NH4VBP2O8(OH) (P21/c): theory against experiment

Density
- experiment: 2.579 g/cm³ (monoclinic, single crystal, calculated from X-ray cell)
- calculated, r2SCAN+U: 2.57 g/cm³